Calculated properties

MoOSe in #198, (001) surface, t$_{film}$ = 11.1 Å by GGA-PBEsol (remark: doubtful: the cells may differ in a second way, such as a distortion that only some of them made, so their differences needn't come from the stated change) → ⟨d$_{NN}$⟩ 2.107 angstrom, height difference between the highest and lowest nuclei in the film 10.25 angstrom, closest atom–atom distance 1.835 angstrom
WMoO$_{6}$ in #6, nanosheet, 1-layer by r²SCAN (remark: doubtful) → CBM depth below vacuum 7.11 eV
germanium carbide (GeC) in #187, nanosheet, thickness of 2 layers by AM05 (remark: doubtful) → ionization potential (IP) 4.52 eV
CuPt-ordered InGaAs$_{2}$ in #160, (11$\bar{2}$0) surface, t$_{film}$ = 8.3 Å by GGA-PBE (remark: doubtful: it includes the strain energy of another functional's geometry) → surface energy per unit area 0.45 J m⁻²
open-framework silicon (Si24), neutral vacancy (site 3 of 3), 36 atoms/cell by GGA-PBE → theoretical HOMO-LUMO energy gap ΔE$_{HL}$ 0.027 eV
α-silicon nitride in #159, carbon at the nitrogen position (site 4 of 4), sublattice concentration 1/16 by GGA-PBEsol → net spin magnetization integrated over the cell 1 μ_B, highest spin magnetic moment among all atomic sites 0.382 μ_B
Hf$_{2}$P$_{3}$I$_{3}$ in #6 by PBE+D3(BJ) → electronic density of states near the Fermi level (within about 0.4 eV) 0.214 states/eV per atom
HfTa$_{2}$C$_{3}$ in #71 by PET-OMat-S (machine-learned potential) → Hill-averaged shear modulus G$_{H}$ 189.3 GPa, Hill-averaged Young's modulus 465.3 GPa, Poisson's ratio ν$_{H}$ in the Hill approximation 0.229, v$_{L}$ (polycrystal) 6.256 km s⁻¹, v$_{t}$ (polycrystal) 3.710 km s⁻¹, Debye temperature from elastic constants 540.4 K
Rb$_{2}$Hf$_{2}$O$_{5}$ in #123, neutral oxygen vacancy (4-fold site), vs. pure elements, 36 atoms/cell by GGA-PBE → ΔE$_{f}$ 6.14 eV
AuAlSe$_{2}$ in #31 by SevenNet-0+D3(BJ) (machine-learned potential) → Hill-averaged shear modulus G$_{H}$ 15.47 GPa, Hill-averaged Young's modulus 40.37 GPa, Poisson's ratio ν$_{H}$ in the Hill approximation 0.305
Fe$_{2}$GaAs in #4, (100) surface, t$_{film}$ = 4.5 Å by DFT-LDA (remark: doubtful) → ⟨d$_{NN}$⟩ 2.272 angstrom, height difference between the highest and lowest nuclei in the film 3.134 angstrom, closest atom–atom distance 2.228 angstrom
YInN$_{2}$ in #166, neutral nitrogen vacancy, vs. pure elements, 28 atoms/cell by GGA-PBE (remark: doubtful: it includes the strain energy of another functional's geometry) → ΔE$_{f}$ 3.17 eV
1T-tantalum(IV) sulfide in #164 by PBE+D3(BJ) → electronic density of states near the Fermi level (within about 0.4 eV) 0.435 states/eV per atom
IGZO (InGaZnO$_{4}$) in #160, (11$\bar{2}$0) surface, t$_{film}$ = 6.7 Å by GGA-PBEsol → theoretical band-gap energy 1.46 eV; vs measured: bulk InGaZnO4 (phase not stated): band gap 3.4 eV
NaHS in P21/m, (010) surface, 9.0 Å film by r²SCAN → surface energy per unit area 0.32 J m⁻²
diplatinum silicide (Pt$_{2}$Si) in #157, gold at the platinum position (11-fold site), sublattice concentration 1/18 by r²SCAN (remark: doubtful: it includes the strain energy of another functional's geometry) → substitutional energy 0.66 eV